formula & space group & case & method & remark & result \\
\hline
SbSeCl & C2/m & sheet, 1 layer & HSE06+D3 & - & EA 4.66 eV \\
gallium phosphide & - & Se incorporated on the Ga sublattice, on 1 of 16 sublattice sites & DFT-HSE06 & - & computed HOMO-LUMO gap 0.634 eV; net magnetic moment of the simulation cell (spin only) 1 μ_B; largest local magnetic moment (spin contribution) 0.316 μ_B \\
Sn$_{2}$GeSi$_{2}$ & P1 & neutral antisite Sn on the Ge sublattice (next to 2 Si and 2 Sn), 30-atom cell, chemical potentials of the pure elements & optB86b-vdW & doubtful: it includes the strain energy of another functional's geometry & E$_{form}$ 0.14 eV \\
LaCrFeP2 & I-4m2 & Cu substituting for Fe, 1 in 5 & DFT-PBEsol & - & DOS within ~0.4 eV of E$_{F}$ 0.796 states/eV per atom; spin polarization near the Fermi level -16.37 %; net magnetic moment of the simulation cell (spin only) 10.39 μ_B; largest local magnetic moment (spin contribution) 1.539 μ_B \\